r2SCAN molecular dynamics gives one impact of a neutral 50 eV Ar atom on bare Si0.5Ge0.5(100), with buckled dimers (p(2×2)) (incident along the normal, on a line that passes 0.68 Å from Ge 4.4 Å below the top and 1.25 Å from Si 5.8 Å below the top, slab at 0 K, at the moment of the greatest force on the projectile) (remark: one trajectory, not a mean) an instantaneous force on the projectile of 97.9 eV/Å, a distance between the projectile and the nearest Ge atom of 1.36 angstrom and a projectile kinetic energy of 7.21 eV.
r2SCAN molecular dynamics gives one impact of a neutral 12 eV H atom on bare Si(100), with buckled dimers (p(2×2)) (incident along the normal, on a line that passes 1.79 Å from Si at the top and 0.84 Å from Si 1.4 Å below the top, slab at 0 K, at the moment of the greatest force on the projectile) (remark: one trajectory, not a mean) an instantaneous force on the projectile of 19.7 eV/Å, a distance between the projectile and the nearest Si atom of 1.07 angstrom and a projectile kinetic energy of 9.49 eV.
r2SCAN molecular dynamics predicts that one impact of a neutral 50 eV Ar atom on bare W(110) (incident at 30° from the normal, on a line that passes 1.73 Å from W at the top and 0.96 Å from W at the top, slab at 0 K, at the moment of the greatest force on the projectile) (remark: one trajectory, not a mean) has an instantaneous force on the projectile of 85.5 eV/Å, a distance between the projectile and the nearest W atom of 1.44 angstrom, a signed depth of the projectile from the uppermost host atom (positive downward) of -0.73 angstrom and a projectile kinetic energy of 12.52 eV.